Computed values

VMnZn6 (P4/mmm), -0.8% biaxial strain in the (001) plane by DFT (PBEsol) (remark: doubtful) -> magnetization M 0.19 Bohr magnetons per atom
Mo4InSe8 (F-43m) by DFT (PBEsol) -> largest local magnetic moment (spin contribution) 0.171 μ_B
AlNbTe4 (I222), [010]–[001] shear strain: +2.25% by rev-vdW-DF2 -> energy relative to the unstrained structure 0.465 meV per atom, τ 0.185 GPa
ZrHfCN (R3m) by DFT (PBE) -> ΔEf -1.42 eV atom⁻¹